Simulation summary

According to DFT (PBEsol), a (100) slab of LaSbTe in P4/nmm (d_slab = 8.7 Å) has an electron affinity of 4.22 eV.